Q: What does AM05 give for CdGaAlSSe₃ (P1, no. 1) ((001) biaxial strain, ε = +1%)?
A: The calculated minimum direct band gap is 1.894 eV.

Task: estimate the SCAN0 result for CsNa₂P (R3̄m, no. 166) (keeping the CsNa₂As lattice).
Answer: calculated minimum direct band gap 1.577 eV